{"compound": "Hf diffusion along the Σ5 (210)[001] symmetric tilt grain boundary in fcc Ir", "method": "PBEsol", "remark": "the same calculation in r2SCAN missed its lab check", "activation energy including any defect formation (along [001]) [eV]": 3.28, "activation energy including any defect formation (along [1-20]) [eV]": 3.87}
{"compound": "Ta diffusion along the (21-31) twin boundary in hcp Ru", "method": "RPBE", "remark": "the same calculation in r2SCAN missed its lab check", "activation energy including any defect formation (along [-12-1-3]) [eV]": 3.12, "activation energy including any defect formation (in the plane, perpendicular to [-12-1-3]) [eV]": 3.12}
{"compound": "Al diffusion in bulk Cu", "method": "RPBE+D4", "remark": "the same calculation in r2SCAN missed its lab check", "activation energy including any defect formation [eV]": 2.44}
{"compound": "Cu GB diffusion in fcc Rh (along the Σ3(112)[1-10] STGB)", "method": "PBEsol", "remark": "the same calculation in r2SCAN missed its lab check", "activation energy including any defect formation (along [1-10]) [eV]": 2.70, "activation energy including any defect formation (along [11-1]) [eV]": 2.70, "activation energy in the easiest direction minus the bulk's [eV]": -1.09, "activation energy in the easiest direction minus the bulk's, plus the segregation energy [eV]": -1.25}
{"compound": "O diffusion along the Σ19 (116)[1-10] symmetric tilt grain boundary in bcc Mo", "method": "r2SCAN", "remark": "this method missed its lab check", "activation energy including any defect formation (along [1-10]) [eV]": 0.78, "activation energy including any defect formation (along [33-1]) [eV]": 2.67}